First-principles data

| formula | symmetry | system | theory | result |
|---|---|---|---|---|
| trigonal HfSeTe | P3m1 | two-dimensional structure, 3-layer slab | PBE+D3(BJ) | average nearest-neighbor distance ⟨dNN⟩ 2.734 angstrom; out-of-plane distance between the outermost atoms 16.15 angstrom; average interlayer distance d 6.388 angstrom |
| tetragonal LaCo₂GeSi (100) | I4mm | 4.0 Å thick | DFT-PBE | average nearest-neighbor distance ⟨dNN⟩ 2.373 angstrom; height difference between the highest and lowest nuclei in the film 2.998 angstrom; minimum distance between any two atoms 2.274 angstrom |